DFT results

[PBEsol ΔSCF on r2SCAN+rVV10 geometries] p(2×1)-O/Mo(110) (0.5 ML, threefold hollow), surface Mo atom (bonded to O and 10 Mo, and to 2 O of the adsorbate; 1.1 Å below the adsorbate-free surface's top heavy atom; one of 3 alike) beside intact adsorbed RuO4, 0.89 nm⁻² coverage (remark: its lab check passed, but had no case like this; partly dissociated, with a bond stretched by over 18%; at best metastable, as a reacted form is lower; a bond of the surface opens): Mo 3d5/2 core-level binding energy (CLBE, Fermi-level reference, aligned to one measured peak) = 228.39 eV, ΔEB(Mo 3d5/2) relative to the substrate line = 0.50 eV
[HSE06 ΔSCF on r2SCAN+rVV10 geometries] (OH + H)/AlN(10-10) (one Al-OH bond per top Al, one N-H bond per top N), Mo atom (in ClMoO2; bonded to 2 O and Cl, and to 2 O of the surface) of the adsorbed product of the step O-H* + MoO2Cl2 → O-MoO2Cl* + HCl, 1.08 nm⁻² coverage (remark: its lab check passed, but had no case like this; the surface is metastable, as it has a lower form; its calibration, in a metal, may not carry over; the product may have lower forms; less sure, as electrons probably drifted into a level that the hole pulls down; functionals disagree widely; less sure for a transition metal in a compound): Mo 3d5/2 core ionization energy (relative to the vacuum level of the surface with no adsorbate, calibrated using one experimental peak) = 238.11 eV
[RPBE ΔSCF on r2SCAN+rVV10 geometries] clean (110) surface of RuAl, Mo atom (bonded to 5 Cl, and to Al of the surface) of intact adsorbed MoCl5, 1.00 nm⁻² coverage (remark: its lab check passed, but had no case like this; its calibration, in a metal, may not carry over; at best metastable, as a reacted form is lower; about the mean of a spin-split line; less sure for a transition metal in a compound): Mo 3d5/2 core-level binding energy (CLBE, Fermi-level reference, aligned to one measured peak) = 228.59 eV
[r2SCAN ΔSCF on r2SCAN+rVV10 geometries] hydroxylated α-cristobalite SiO2(101) (single silanols, 4.9 OH/nm²), Mo atom (in Cl3HMo; bonded to H and 3 Cl, and to O of the surface) of the adsorbed product of the step O-MoCl4* + AlHMe2 → O-MoHCl3* + AlMe2Cl (earlier: MoCl5 binds at O-H and loses Cl as HCl), 0.61 nm⁻² coverage (remark: its lab check passed, but had no case like this; its calibration, in a metal, may not carry over; the product may have lower forms; less sure, as electrons probably drifted into a level that the hole pulls down; about the mean of a spin-split line; functionals disagree widely; less sure for a transition metal in a compound): Mo 3d5/2 core ionization energy (relative to the vacuum level of the surface with no adsorbate, calibrated using one experimental peak) = 237.97 eV
[PBEsol ΔSCF on r2SCAN+rVV10 geometries] pristine anatase TiO2(101), Mo atom (in ClMoO2; bonded to 2 O and Cl, and to O of the surface) of the adsorbed product of the step MoO2Cl2 → MoO2Cl* + Cl*, 0.86 nm⁻² coverage (remark: its lab check passed, but had no case like this; its calibration, in a metal, may not carry over; the product may have lower forms; less sure, as electrons probably drifted into a level that the hole pulls down; functionals disagree widely; less sure for a transition metal in a compound): Mo 3d5/2 core ionization energy (relative to the vacuum level of the surface with no adsorbate, calibrated using one experimental peak) = 237.52 eV
[PBEsol ΔSCF on r2SCAN+rVV10 geometries] 0.25 ML O(hcp)/Ru(0001)-(2×2), Mo atom (in ClMoO2; bonded to 2 O and Cl, and to O of the surface) of the adsorbed product of the step MoO2Cl2 → MoO2Cl* + Cl*, 0.99 nm⁻² coverage (remark: its lab check passed, but had no case like this; its calibration, in a metal, may not carry over; the product may have lower forms; less sure for a transition metal in a compound): Mo 3d5/2 core-level binding energy (CLBE, Fermi-level reference, aligned to one measured peak) = 229.75 eV
[RPBE ΔSCF on r2SCAN+rVV10 geometries] (2×2) phase of fcc-site O on Ir(111) at 1/4 ML coverage, Mo atom (bonded to 5 C and O, and to O of the surface) of intact adsorbed Mo(CO)6, 0.98 nm⁻² coverage (remark: its lab check passed, but had no case like this; partly dissociated, with a bond stretched by over 18%; its calibration, in a metal, may not carry over; at best metastable, as a reacted form is lower; a bond of the surface opens; less sure for a transition metal in a compound): Mo 3d5/2 core-level binding energy (CLBE, Fermi-level reference, aligned to one measured peak) = 228.12 eV
[RPBE ΔSCF on r2SCAN+rVV10 geometries] clean W(110), Mo atom (in Cl3Mo; bonded to 3 Cl, and to 4 W of the surface) of the adsorbed product of the step MoCl4* → MoCl3* + Cl* (earlier: MoCl5 dissociates at its bond to Cl), 0.88 nm⁻² coverage (remark: its lab check passed, but had no case like this; its calibration, in a metal, may not carry over; the product may have lower forms; less sure for a transition metal in a compound): Mo 3d5/2 core-level binding energy (CLBE, Fermi-level reference, aligned to one measured peak) = 227.57 eV